compound  symmetry  system  method  remark  Fermi-contact hyperfine coupling a for silicon-29 [MHz]  ²⁹Si anisotropic HFCC A$_{aniso}$ (A∥ = A$_{iso}$ + 2A_aniso) [MHz]
diamond cubic Si  Fd$\bar{3}$m  Sn-S pair (SnSi–SSi), charge +1, spin 1/2, about C3v symmetry, nucleus: Si with 3 Si at 2.34 to 2.35 Å and 1 S at 2.41 Å, with the most spin, mean of 3 alike  DD-PBE0 on HSE06 geometries  probably depends on the cell's size; the isotropic part lacks core polarization  -24.4  -12.2
4H-SiC  -  F-Al pair (F$_{i}$–Al$_{Si}$), 4H polytype, charge -1, spin 1/2, on the hexagonal site of Si, about C1 symmetry, nucleus: Si with 1 F at 1.83 Å and 4 C at 1.90 to 1.93 Å, 1.9 Å from the atom with the most spin  r2SCAN on HSE06 geometries  this charge is never the stable one; the isotropic part lacks core polarization  20.1  0.97